monoclinic Y₂B₆O₁₀(OH)₄·H₂O (C2/c, no. 15) by r2SCAN+rVV10 => mean Bader basin volume (Y) 12.3 Å³, mean Bader basin volume (H) 1.5 Å³, mean Bader basin volume (B) 1.3 Å³, mean Bader basin volume (O) 14.3 Å³
orthorhombic Ba₄ZnBi₈ (Pmm2, no. 25) by r2SCAN+rVV10 => electrons per atom (filled shells, Ba 5p) 6.0, band centre from the Fermi level (filled shells, Ba 5p) -13.99 eV, electrons per atom (filled shells, Zn 3d) 10, band centre from the Fermi level (filled shells, Zn 3d) -7.82 eV, electrons per atom (filled shells, Bi 6s) 1.9, band centre from the Fermi level (filled shells, Bi 6s) -10.76 eV